Calculated properties

SrCa2Al (P4mm, tetragonal), (1 1 0) face, 8.2 Å slab by HSE06 => work function 2.94 eV
ordered Hf0.5Zr0.5Ga (I4_1md, tetragonal), (1 1 0) face, 6.8 Å slab by PBEsol => work function 4.43 eV
VCr3 (Cmcm), (001) surface, 8.1 Å film by optPBE-vdW => work function 4.89 eV
CaNiCN, (100) slab, around 9 Å in thickness, indices relative to the ordered structure's axes by MS-B86bl => work function 2.65 eV
ScZr3Cu4 (P4/mmm, tetragonal), (1 1 0) face, 4.5 Å slab by HSE06 => work function 3.40 eV
Y3Sc7 (C2/m), (010) surface, 9.4 Å film by HISS => work function 2.61 eV
GeSiC (Cm, monoclinic), (0 1 0) face, 8.3 Å slab by optB88-vdW (remark: doubtful: the cell may not be fully relaxed) => work function 4.65 eV
Mg2B (C2/m), (010) surface, 9.4 Å film by LDA => work function 3.49 eV